Computed values

RuNiAl2 intermetallic (P4/mmm), (110) surface plane, 4.2 Å slab
functional: PBEsol
surface formation energy: 2.31 J m-2

rock-salt NbC, (001) surface plane, 17.8 Å slab
functional: PBEsol
surface formation energy: 1.65 J m-2
lab value: NbC (Fm-3m): mean surface energy = 2.35 J/m²

Co (Fm-3m), (110) surface plane, 10.0 Å slab
functional: PBE
surface formation energy: 2.44 J m-2
lab value: Co (Fm-3m): mean surface energy = 1.95 J/m² (solid at melting point)

fluorite-type Al2Cu (Fm-3m), (110) surface, 8.1 Å film
functional: rev-vdW-DF2
remark: doubtful: it includes the strain energy of another functional's geometry
surface formation energy: 1.45 J m-2

hexagonal WSi2 (P6422), (0001) surface plane, 8.9 Å slab
functional: rev-vdW-DF2
remark: doubtful: it includes the strain energy of another functional's geometry
surface formation energy: 2.20 J m-2

Mn2NiAu intermetallic (P4/mmm), (110) surface plane, 6.3 Å slab
functional: LDA
surface formation energy: 2.15 J m-2

rock-salt ScN, (001) surface plane, 11.2 Å slab
functional: r2SCAN
surface formation energy: 1.37 J m-2

ZrTiN2 (zirconium titanium nitride) (P-6m2), (11-20) surface plane, 7.6 Å slab
functional: PBE
remark: doubtful: it includes the strain energy of another functional's geometry
surface formation energy: 2.47 J m-2

rock-salt HfN (Fm-3m), (110) surface plane, 9.5 Å slab
functional: PBE
remark: doubtful: it includes the strain energy of another functional's geometry
surface formation energy: 2.59 J m-2

Ba2LaTaO6 (C2/m), (010) surface, 9.1 Å film
functional: PBE
surface formation energy: 1.20 J m-2

NiAs2 (nickel arsenide) (Fm-3m), (111) surface plane, 10.2 Å slab
functional: LDA
surface formation energy: 0.89 J m-2

Ga2NP (R3m), (11-20) surface plane, 7.1 Å slab
functional: PBEsol
remark: doubtful: it includes the strain energy of another functional's geometry
surface formation energy: 0.61 J m-2

NbMo2 intermetallic (Fmmm), (100) surface plane, 4.8 Å slab
functional: PET-MAD-S 1.6 (machine-learned potential)
surface formation energy: 3.12 J m-2

PtNi2 intermetallic (P21/m), (010) surface plane, 5.3 Å slab
functional: PBEsol
surface formation energy: 2.86 J m-2

NiCuSb2 (nickel copper antimonide) (P-3m1), (10-10) surface plane, 3.5 Å slab
functional: PET-OMat-S (machine-learned potential)
surface formation energy: 0.60 J m-2

SiO2 (Pna21), (100) surface plane, 5.1 Å slab
functional: PBEsol
remark: doubtful: it includes the strain energy of another functional's geometry
surface formation energy: 0.67 J m-2
lab value: SiO2 (phase not stated): mean surface energy = 0.287 J/m² (surface free energy in vacuo)

LiAgTa2Te6 (lithium silver tantalum telluride) (C2/m), (010) surface plane, 5.5 Å slab
functional: PBE
remark: doubtful: it includes the strain energy of another functional's geometry
surface formation energy: 0.61 J m-2

SnGeSeTe (R3m), (010) surface plane, 4.2 Å slab
functional: optB88-vdW
remark: doubtful: it includes the strain energy of another functional's geometry
surface formation energy: 0.34 J m-2

Th2S3-type Ti2O3, (001) surface plane, 16.4 Å slab
functional: AM05
remark: doubtful: it includes the strain energy of another functional's geometry
surface formation energy: 2.04 J m-2

V2WGe6 (vanadium tungsten germanide) (C222), (001) surface plane, 13.3 Å slab
functional: PBE
surface formation energy: 1.33 J m-2

In2PSb (R3m), (11-20) surface plane, 4.4 Å slab
functional: PET-OMat-S (machine-learned potential)
surface formation energy: 0.31 J m-2

rutile SnO2 (P42/mnm), (001) surface plane, 4.9 Å slab
functional: r2SCAN+rVV10
remark: doubtful: it includes the strain energy of another functional's geometry
surface formation energy: 2.58 J m-2

TaSi2 (I4/mmm), (001) surface, 4.1 Å film
functional: BLYP
remark: doubtful: it includes the strain energy of another functional's geometry
surface formation energy: 1.26 J m-2

InGaAs2 (indium gallium arsenide) (Cm), (010) surface plane, 8.3 Å slab
functional: PET-OMAD-S (machine-learned potential)
surface formation energy: 0.55 J m-2

LaRhSi3 (lanthanum rhodium silicide) (I4mm), (100) surface plane, 8.5 Å slab
functional: MACE-MPA-0 (machine-learned potential)
surface formation energy: 1.12 J m-2

Ga2AsSb (P3m1), (11-20) surface plane, 6.3 Å slab
functional: MACE-MPA-0 (machine-learned potential)
surface formation energy: 0.38 J m-2

fcc Au, (001) surface plane, 16.3 Å slab
functional: revPBE
remark: doubtful: it includes the strain energy of another functional's geometry
surface formation energy: 0.59 J m-2
lab value: Au (Fm-3m): mean surface energy = 1.39 J/m² (at melting point)

ZrO2 (Pca21), (100) surface, 5.3 Å film
functional: rigid-ion Morse (force field)
surface formation energy: 2.15 J m-2
lab value: ZrO2 (monoclinic, P21/c): mean surface energy = 2.9 J/m² (surface enthalpy, hydrated surface, averaged over facets, calorimetry on nanoparticles)

ZnTlGaO4 (zinc thallium gallium oxide) (R3m), (11-20) surface plane, 5.1 Å slab
functional: PBE+D3(BJ)
remark: doubtful: it includes the strain energy of another functional's geometry
surface formation energy: 1.05 J m-2

MgZnO2 (P4/mmm), (110) surface, 8.5 Å film
functional: PBE
remark: doubtful: it includes the strain energy of another functional's geometry
surface formation energy: 0.64 J m-2

TiW6 (C2/m), (110) surface, 13.0 Å film
functional: PBEsol
surface formation energy: 3.78 J m-2

Ni2TlS2 (I4/mmm), (101) surface, 3.6 Å film
functional: MACE-MPA-0 (machine-learned potential)
surface formation energy: 0.26 J m-2